First-principles data

According to rev-vdW-DF2, the reaction CH3N* → CH3* + N* on Al-terminated Ni2Al3(10-11) has a C–N distance in the transition state, breaking bond of 2.07 Å, a TS imaginary mode frequency with a frozen slab (absolute value) of 631 cm-1, a net QTAIM charge on the adsorbate in the transition state of -2.19 e and a zero-point energy correction to the forward activation energy of -0.14 eV.
According to HISS, S on O's site next to interstitial H in monoclinic HfO2 (P21/c) (on the O site with 3 Hf neighbours at a mean 2.08 Å, net spin 1 μB at charge 0 and 0 μB at charge -1) (remark: one charge is never the lowest (negative U); such values missed their lab check) has a vertical transition energy for radiative electron capture, initial charge state 0 of 1.13 eV and a vertical excitation energy from the defect level to the CBM, initial charge state -1 of 4.90 eV.
At the r²SCAN ΔSCF level, an O atom (bonded to 1 Si at 1.68 Å and 2 Hf at 2.06 to 2.17 Å; bonded to the added Si; 3.9 Å into the monoclinic HfO2(010) from the electrode's outer plane) at Si on Hf's site (3.2 Å into the monoclinic HfO2(010) from the electrode's outer plane) in a stack of Pt(111)/monoclinic HfO2(010)/Pt(111) stack (remark: atoms' shifts narrowly missed their lab check; one small model of the interface; atoms move off their sites; the shift's zero is unsure by a few tenths of an eV) shows an O 1s binding energy shift referenced to the average in defect-free monoclinic HfO2(010) at 3–5.5 Å from the metal of 0.64 eV.
According to rev-vdW-DF2, *H2O2 → *OOH + *H on CO*-precovered Rh(111), 9.9 CO* nm⁻² (1.01 nm² cell) (remark: this method missed its lab check on clean surfaces' barriers; an adsorbed state may be short-lived) has an Ea,rev (from separately adsorbed products) of 0.55 eV.